1. neutral Ge–Si bond hydrolysis in Ge(SiH3)(OH)2–SiH3 (SiGe cluster model) in water, in neat water with 6 additional explicit waters, direct route without adduct formation: ωB97M-V/SMD//B3LYP-D4 (remark: this method missed its lab check; in ωB97M-V/SMD it lies below a neighboring minimum, so is no barrier from that side) Gibbs energy of the second transition state relative to the separated reactants (2 H transfers, 25 °C) 141.6 kJ/mol
2. elementary step Si2H6* → SiH3SiH2* + H* on NbSi2(10-12) (Si termination) with N(CH3)2 pre-adsorbed at 3.9 per nm², slab cell with a surface area of 1.53 nm²: RPBE//rev-vdW-DF2 (remark: the layer rearranges into a higher form than its reference, and a lower one may exist; an adsorbed state may be short-lived; the reactant is unbound in this method, so this means little) activation barrier from the adsorbed reactant 0.02 eV
3. amorphous Al2O3 film on amorphous In3GaZn2O8, O atom (bonded to 1 H at 0.98 Å, 1 Ga at 1.97 Å, 1 Zn at 2.02 Å and 1 In at 2.42 Å; bonded to the added H; 1.6 Å into the amorphous In3GaZn2O8 from the interface) at an In vacancy with added H (charge +1; spin moment 1 μB; 1.6 Å into the amorphous In3GaZn2O8 from the interface) in a stack: PBEsol ΔSCF on HSE06 geometries (remark: atoms' shifts narrowly missed their lab check; one small model of the interface; the passivant doesn't stay bonded at the defect) initial-state part of the O 1s shift (relative to the mean line inside the amorphous In3GaZn2O8 without the defect) 0.79 eV, final-state (screening) part of the O 1s shift (relative to the mean line inside the amorphous In3GaZn2O8 without the defect) 0.87 eV
4. N2H4(ad) → 2 NH2(ad) on Ru(10-15) (C2H5 precoverage: 5.9 nm⁻²), slab cell with a surface area of 1.35 nm²: optB88-vdW//rev-vdW-DF2 (remark: the same calculation in rev-vdW-DF2 missed its lab check on clean surfaces' barriers; the layer has a lower arrangement that the search missed; the layer rearranges into a higher form than its reference, and a lower one may exist; the search may have missed a lower arrangement of the layer; any barrier to entering the layer is left out) energy of the transition state relative to the gas-phase reactant -0.49 eV
5. P on 1L 1T-SnS2 (one adsorbed atom): r2SCAN+rVV10 (remark: may depend on the cell and k-mesh) distance to the nearest S atom (at its lowest site) 2.12 Å, height above the clean surface's outermost atom (at its lowest site) 1.39 Å, Bader charge (at its lowest site) 0.60 e, magnitude of its Hirshfeld spin moment (at its lowest site) 0.03 μB
6. the second transition state in the aqueous cleavage of the Si-O bond of Si(OH)2F-OSi(OH)3 (a cluster model of SiO2) by HF2⁻, no further explicit waters, etchant at 1 mol/L, associative path; at this point: Si-O breaks and H transfer: B3LYP-D4/C-PCM Si-O distance (bond to the leaving group) 2.209 Å, magnitude of the imaginary frequency 204 cm-1
7. Ni3Sn4 (C2/m), Ni3Sn4-type structure, axes b < c < a, β = 105°, in tension along [001], other stresses relaxed: r²SCAN transverse strain (along [010], at 1% tensile strain) -0.4 %, transverse strain (along [010], at 2.5% tensile strain) -0.9 %, transverse strain (along [010], at 5% tensile strain) -1.9 %, transverse strain (along [010], at 7.5% tensile strain) -3.1 %, transverse strain (along [010], at 8.8% tensile strain) -3.7 %, transverse strain (along [010], at 10% tensile strain) -4.3 %
8. hydroxylated m-HfO2(-111) with 2.3 terminal and 2.3 bridging OH groups per nm², band of the bend of OH bonded to two Hf (mixed with the bend of CH bonded to two C and Hf; one mode per cell) at the reacting site after the step O-H* + HfCp2Cl2 → O-Hf(C5H5)2Cl* + HCl, 1.3 nm² per periodic cell: GGA-PBEsol (remark: such values missed their lab check in r2SCAN+rVV10; the product may have lower forms) harmonic wavenumber 996 cm-1